Simulation summary

Calculations on KNaHg2Br6 [R-3] with GGA-PBEsol yield a ΔH_f of -1.1 eV/atom.

Calculations on the (11-20) surface of MgInVCl6 [P312] (12.6 Å film) with r2SCAN+rVV10 yield an ionisation energy of 6.3 eV.

With GGA-PBEsol, we obtain for tetragonal HfZrNb2Si2 [I4mm, #107] a lowest optical-branch frequency at the BZ center (negative for an imaginary mode) of 113.7 cm^-1.

With LDA, we obtain for trigonal In3AlGa2Sb6 [P31m, #157] a calculated E_gap of 0.0 eV.

With r²SCAN, we obtain for the (100) face of tetragonal CoPdP [P4/nmm, #129] (7.1 Å thin film) an average nearest-neighbour interatomic distance of 2.228 angstrom, a z_max − z_min of the slab's atomic positions of 5.370 angstrom and a min. internuclear distance of 2.139 angstrom.

Calculations on the (110) face of tetragonal La2BiTe [I41/amd, #141] (9.2 Å thin film) with LDA (remark: doubtful: it includes the strain energy of another functional's geometry) yield a surface energy of 1.0 J m-2.

With PET-MAD-S 1.6 (machine-learned potential), we obtain for a substitutional rubidium impurity at the barium site (Rb(Ba)) in tetragonal Ba2Nb5O9 [P4/mmm, #123] (1 out of 4) a ΔE_sub of 1.9 eV.

With CHGNet 0.3.0 (machine-learned potential), we obtain for tetragonal CrGeO4 [I41md, #109] a V/N of 10 Å³ per atom.